DFT results

Within SevenNet-0 (machine-learned potential), GaInSc₂O₆ (P1, No. 1) (P1 atomic arrangement with 50% mixed pairs) (remark: doubtful: the cells may differ in a second way, such as a distortion that only some of them made, so their differences needn't come from the stated change) is found to have an energy relative to the Cm order with 29% unlike pairs of -6.562 meV/atom.